First-principles data

Task: estimate the WC result for a 2D form of ordered GeTe0.5Se0.5 (+2% uniaxial strain along the shortest lattice vector).
Answer: computed smallest direct gap 0.925 eV

As measured, Co (Fm-3m) has a bulk modulus of 187 GPa (fcc).
Task: estimate the PBEsol result for β-Co.
Answer: bulk modulus 240 GPa